Simulation summary

Al2 As3 In4 Sb3 (P-4m2, no. 115), (001) biaxial strain, ε = +2.4%; TASK (remark: doubtful); refractive index n (λ = 589 nm): 3.538; imaginary part of the refractive index at 589 nm: 0.473
Cr1 O6 Sn2 (P4_2/mnm, no. 136); PBEsol; refractive index n (λ = 589 nm): 2.485; refractive index n (λ = 193 nm): 1.859; imaginary part of the refractive index at 193 nm: 1.319
CoN (F-43m); r2SCAN (remark: doubtful: two programs disagree under PBEsol); refractive index n (λ = 589 nm): 2.410; imaginary part of the refractive index at 193 nm: 1.613
Co4 Fe1 Sn5 (P4/mmm, no. 123); PBEsol (remark: doubtful: two programs disagree under PBEsol); refractive index n (λ = 589 nm): 2.296; imaginary part of the refractive index at 589 nm: 2.691; refractive index n (λ = 193 nm): 1.319; imaginary part of the refractive index at 193 nm: 3.005
Bi1 In1 S3 Sb2 Te3 (Cm, no. 8), Cm ordered phase, 100% dissimilar pairs; r2SCAN+D3(BJ) (remark: doubtful); refractive index n (λ = 589 nm): 4.925
LaAsS (Pnma); PBEsol; refractive index n (λ = 589 nm): 3.188; refractive index n (λ = 193 nm): 1.889; imaginary part of the refractive index at 193 nm: 2.264
Pb4HgSeTe4 (I4/mmm); B3LYP (remark: doubtful); refractive index n (λ = 589 nm): 5.873
In2 Pb1 Rb2 Sn1 (P4mm, no. 99); r2SCAN+D3(BJ); refractive index n (λ = 589 nm): 3.149; refractive index n (λ = 193 nm): 0.419; imaginary part of the refractive index at 193 nm: 1.445
BaSrSb2O6 (Cm); PBEsol (remark: doubtful: two programs disagree under PBEsol); refractive index n (λ = 589 nm): 2.636
Al1 Au10 Ga1 Sr2 (P-4m2, no. 115); r2SCAN (remark: doubtful); refractive index n (λ = 589 nm): 2.385; imaginary part of the refractive index at 589 nm: 3.736
Hg1 Se1 Sn1 (P4/nmm, no. 129); MGGAC (remark: doubtful); refractive index n (λ = 589 nm): 3.976; imaginary part of the refractive index at 589 nm: 3.281
Pd4Au5 (C2/m); r2SCAN (remark: doubtful); refractive index n (λ = 589 nm): 2.239
Mo1 Nb3 W4 (P4/mmm, no. 123), [110] axis strained uniaxially by -3%; SCAN+rVV10 (remark: doubtful); refractive index n (λ = 589 nm): 3.300
GeMg4O5 (I4/mmm), at 15 GPa; r2SCAN; refractive index n (λ = 589 nm): 1.985; refractive index n (λ = 193 nm): 1.994; imaginary part of the refractive index at 193 nm: 0.303
Fe4 Ga1 Ti3 (P4/mmm, no. 123); r2SCAN (remark: doubtful: two programs disagree under PBEsol); refractive index n (λ = 589 nm): 5.161; imaginary part of the refractive index at 589 nm: 2.938; imaginary part of the refractive index at 193 nm: 2.429
C1 Ru6 Ti2 (Fm-3m, no. 225); PBEsol (remark: doubtful: two programs disagree under PBEsol); refractive index n (λ = 589 nm): 5.379; imaginary part of the refractive index at 589 nm: 4.031; imaginary part of the refractive index at 193 nm: 2.365